Simulation summary

Mn13Co2 [C2/m], at 7.5 GPa by PBEsol (remark: doubtful) -> longest distance from Co to its first shell of neighbours 2.426 Å, change in volume -3.502 %
MnCrF6 [R-3] by r²SCAN-L -> density of states within about 0.2 eV of the Fermi level 0.679 states/eV per atom, spin polarisation near the Fermi level 100 %, largest spin moment on one atom 3.771 μB
SrPb2SnTe4 [P4/mmm], +2.25% shear strain between [110] and [001] by HSE06 -> calculated band gap 1.1 eV
Cu3InSn3Bi [Pmm2] by PBEsol -> density of states within about 0.2 eV of the Fermi level 0.358 states/eV per atom
Cu3AgCd2Si2Se4Te4 [C2] by PBEsol+D3(BJ) (remark: doubtful: it includes the strain energy of another functional's geometry) -> energy of formation -0.1 eV/atom
Zn4PbTe5 [R-3m] by PBEsol -> calculated band gap 0.0 eV
KAu2P [I-42d], -0.75% biaxial strain in the (001) plane by B3LYP -> calculated smallest direct gap 1.836 eV
Ba2CaTaSe6 [C2/m] by OFR2 -> density of states within about 0.2 eV of the Fermi level 0.514 states/eV per atom
K3In2Br5 [I4/mmm] by r2SCAN -> lattice constant a 4.677 Å, lattice constant c 33.08 Å, density 3.426 g/cm³, mean distance to the nearest neighbour 3.300 Å, shortest distance from In to its first shell of neighbours 3.304 Å, longest distance from In to its first shell of neighbours 3.330 Å
CoPt3Fe12 [P4/mmm] by PET-OMat-S (machine-learned potential) -> volume 13 Å³/atom
BaYMn2O6 [P4/mmm] by PBEsol+DMFT -> largest lasting moment of a d shell in the paramagnet 3.368 μB, largest instantaneous moment of a d shell 3.551 μB
Ba2SrWO6 [C2/m], +2.25% biaxial strain in the (010) plane by HSE06 -> volume 16 Å³/atom
IrRuRh4Ni2Al8 [Imm2] by r2SCAN -> volume 13 Å³/atom
Rb2SbSeCl5 [I4mm] by r2SCAN (remark: doubtful: the gap is so narrow that the bands may be inverted) -> mean electron mass 0.39 m_e
magnesium telluride (MgTe) [P42/mnm], +0.5% uniaxial strain along [100] by PBEsol -> calculated band gap 2.3 eV; vs measured: unstrained MgTe (phase not stated): band gap = 3.6 eV
hexagonal strontium nickelate, +0.8% biaxial strain in the (11-20) plane by r²SCAN+SOC (remark: doubtful) -> hole mass (harmonic mean over directions) 3.776 m_e
C6F6 [P21/c] by LDA -> mean electron mass 0.65 m_e
ZrSSe [Pmn21] by PET-MAD-S 1.6+D3(BJ) (machine-learned potential) -> bulk modulus 35 GPa
LuAu4 [C2/m] by PBEsol -> energy of formation -0.6 eV/atom
ScSb3Se4Te2 [Cm] by HSE06+D3 -> volume 29 Å³/atom
MnCr2O8 [P-3], spins 120° spiral by rev-vdW-DF2 -> mean distance to the nearest neighbour 1.667 Å
CrPt2Sn [Fm-3m] by HSE06 (remark: not the ground state) -> net moment 1.0 μB/atom
W2Pt4Ni3 [C2/m] by rMS-RPBEl (remark: doubtful: it includes the strain energy of another functional's geometry) -> energy of formation -0.3 eV/atom
Sc5Sb4S [Immm], -1.6% uniaxial strain along [010] by PBEsol -> density of states within about 0.2 eV of the Fermi level 0.276 states/eV per atom, energy relative to the unstrained cell 3.483 meV/atom, uniaxial stress, positive in tension -3.024 GPa